Calculated properties

NbCo2 (Fd-3m) by PBEsol+SOC => calculated energy band gap 0.00 eV [expt.: band gap 0 eV (MgCu2 type, a metal, no gap)]